VNaN2 [#122] (ion: Na, by: vacancy, directions: 3) was studied in r2SCAN (on a learned potential's structures, which DFT didn't relax again where its forces were small, with any size correction from that potential's own relaxations), where its 3D Na vacancy migration barrier equals 0.12 eV. Ag3NaS2 [#227] was studied in r2SCAN (on a learned potential's structures, which DFT didn't relax again where its forces were small, with any size correction from that potential's own relaxations), where its 3D Na vacancy migration barrier equals 0.69 eV. VNa2PN4 [#82] (ion: Na, by: vacancy, directions: 3) was studied in r2SCAN (on a learned potential's structures, which DFT didn't relax again where its forces were small, with any size correction from that potential's own relaxations), where its 3D Na vacancy migration barrier equals 0.20 eV. Na2SnF6 [P-31m] (ion: Na, by: vacancy, directions: 3) was studied in r2SCAN (on a learned potential's structures, which DFT didn't relax again where its forces were small, with any size correction from that potential's own relaxations), where its 3D Na vacancy migration barrier equals 0.37 eV. antifluorite disodium oxide (ion: Na, by: vacancy, directions: 3) was studied in PBEsol (on a learned potential's structures, which DFT didn't relax again where its forces were small, with any size correction from that potential's own relaxations), where its 3D Na vacancy migration barrier equals 0.19 eV. defect pyrochlore sodium antimonate (ion: Na, by: vacancy, directions: 3) was studied in r2SCAN (on a learned potential's structures, which DFT didn't relax again where its forces were small, with any size correction from that potential's own relaxations), where its 3D Na vacancy migration barrier equals 0.64 eV.